Simulation summary

| Compound | Theory | Remark | Result |
|---|---|---|---|
| the reaction HN(CH3)2* → N(CH3)2* + H* on Mo(111) | r²SCAN+rVV10//rev-vdW-DF2 | the same calculation in rev-vdW-DF2 missed its lab check | activation barrier from the adsorbed reactant 0.82 eV; energy of the transition state relative to the gas-phase reactant -0.63 eV |
| scission of surface-bound CH₃C(C)C(CC)CHCHCC into surface-bound CCCHCHCCC and CH₃CC on Ru(0001) | rev-vdW-DF2 | this method missed its lab check | activation barrier from the adsorbed reactant 1.08 eV |